| formula | symmetry | case | method | ε_zz (z normal to the (11-20) plane) [%] |
|---|---|---|---|---|
| Zn2SSe | P3m1, no. 156 | +3% biaxial strain parallel to (11-20) | r2SCAN | -2.167 |
| Si2GeSn | P3m1 | +1.6% biaxial strain in the (11-20) plane | r2SCAN | -1.142 |
| SnSi4C5 | R3m, no. 160 | +3.6% biaxial strain parallel to (11-20) | PBEsol | -1.089 |
| ZnCdSeTe | P3m1, no. 156 | +2% biaxial strain parallel to (11-20) | PBEsol | -1.841 |
| Ba2ZrTiS6 | P-3m1 | -1.2% biaxial strain in the (11-20) plane | PBEsol | 0.695 |
| Tl8C4Te2SeS | R3m, no. 160 | -1% biaxial strain parallel to (11-20) | PBEsol | 0.897 |
| Pt2Si3C3Sn2 | P3m1 | -1.2% biaxial strain in the (11-20) plane | rVV10 | 1.089 |
| HfTiN2 | P-6m2, no. 187 | -1% biaxial strain parallel to (11-20) | PBEsol | 0.552 |
| InGa2N2As | P3m1, no. 156 | -1% biaxial strain parallel to (11-20) | PBEsol | 0.828 |
| ScInAl2N4 | P3m1, no. 156 | -0.75% biaxial strain parallel to (11-20) | PBE | 0.631 |
| RuNiGe4 | R-3m, no. 166 | +2% biaxial strain parallel to (11-20) | PBEsol | -2.809 |
| Na2ZrWS4 | P-6m2, no. 187 | +0.5% biaxial strain parallel to (11-20) | PBE | -0.603 |
| Cd5ZnTe6 | P3m1, no. 156 | +1.5% biaxial strain parallel to (11-20) | LDA | -1.441 |
| MgB2TiO6 | R-3, no. 148 | -0.8% biaxial strain parallel to (11-20) | PBE | 0.399 |
| β-quartz silica | - | +1% biaxial strain parallel to (11-20) | r2SCAN | -1.025 |
| LuNi5 | P6/mmm | +1.2% biaxial strain in the (11-20) plane | PBEsol | -0.949 |
| TiSi2TaC4 | P3m1 | +1.6% biaxial strain in the (11-20) plane | PBE | -0.864 |
| In4Ga3AlN8 | P3m1, no. 156 | -1% biaxial strain parallel to (11-20) | r2SCAN | 0.842 |
| ScAl5N6 | R3 | +1% biaxial strain in the (11-20) plane | LDA | -0.816 |
| SrGeMoO6 | P312, no. 149 | -1.5% biaxial strain parallel to (11-20) | PBE | 1.322 |
| Zn3S2Se | P3m1, no. 156 | +2.4% biaxial strain parallel to (11-20) | PBE | -1.554 |
| TaNb4N5 | P-6m2, no. 187 | +1.2% biaxial strain parallel to (11-20) | r2SCAN | -0.644 |
| CoCuIn3 | P3m1, no. 156 | +2% biaxial strain parallel to (11-20) | PBE | -1.747 |
| TaGeSi | P3_212, no. 153 | -1% biaxial strain parallel to (11-20) | PBEsol | 0.497 |